Simulation summary

4H-SiC, complex of a carbon-on-silicon antisite defect and a substitutional titanium impurity at the silicon site, 4H polytype, 0 charge state, C1 symmetry / PBEsol at r²SCAN's lattice (remark: the defect has a further local mode, which wasn't calculated) / average distance between the defect C atom and 3 neighboring C atoms: 1.639 Å